compound; space group; system; lab value; theory; remark; result
CuMnYSb2; I-4m2; -; -; r²SCAN; "not the ground state; doubtful"; ΔHf -0.43 eV/atom
C12H10Cl2ZnN2O4; P-1; uniaxially strained by -1.5% along [100]; -; HSE06+BSE; -; exciton binding energy (lowest direct state) 1.378 eV
FeAgI4; C2; -; -; optB88-vdW; -; largest on-site spin moment 3.555 Bohr magnetons
Cu4AlGa; Pmmm; -; -; r²SCAN; -; ΔHf -0.14 eV/atom
LiBSe2; I-42d; -; -; PBEsol; -; "single-crystal elastic constant C13 48.25 GPa; single-crystal elastic constant C33 65.37 GPa; single-crystal elastic constant C44 44.10 GPa; polycrystalline Poisson's ratio ν (Hill average) 0.293; aggregate compressional wave velocity VP 4.761 km s⁻¹; shear sound speed (polycrystalline) 2.575 km s⁻¹"
Au2Li2SeS; C2/m; -; -; HSE06; -; computed bandgap energy 1.85 eV
As2SSe2; R-3m; uniaxially strained by -1.2% along [11-20]; unstrained As2SSe2 (amorphous): optical gap 1.94 eV; HSE06+D3; -; computed bandgap energy 0.96 eV
ordered Mg0.75Zn0.25O; Pmmm; under biaxial strain of +1% in the (100) plane; -; HSE06@PBE; -; computed direct band gap 5.238 eV